First-principles data

formula  case  functional  remark  result
amorphous Si3N4 with 4.3 NH2 and 4.3 NH per 100 Å² of surface  reaction N-H* + Ru(EtCp)2 → N-Ru(EtCp)* + EtCpH (Ru(EtCp)2 = bis(ethylcyclopentadienyl)ruthenium) at a full inhibitor layer of butyltrihydroxysilane (bound by Si(nBu)(OH)3 + NH2* → SiC4H11O3* + NH3; 3.4 per nm²), less one molecule per cell,, 1.16 nm² cell  rev-vdW-DF2//r²SCAN+rVV10  not checked against measurements; its edge-sharing tetrahedra may be unusually reactive; one patch of a glass that a learned potential made; the reference layer relaxed to a lower form; the slab has a lower form  E(adsorbed products) − E(separated reactants) 1.79 eV
hydroxylated wz-ZnO(0001) with 5.6 OH per nm² in bridging positions  band of the O-H stretch of OH bonded to three Zn (2 modes per cell) at the reacting site before the step O-H* + SiMe3(NMe2) → O-SiMe3* + HNMe2, 1.1 nm² cell  DFT-PBEsol  not checked against measurements; the slab has an unscreened polarization field; rough, from few k-points  in-plane IR intensity per cell (x + y) 1.0 km/mol